Calculated properties

| compound | space group | theory | remark | harmonic average of the effective mass of holes over crystal directions [mₑ] |
|---|---|---|---|---|
| CsTaAs2O8 | C2/m | HSE06 | doubtful | 4.241 |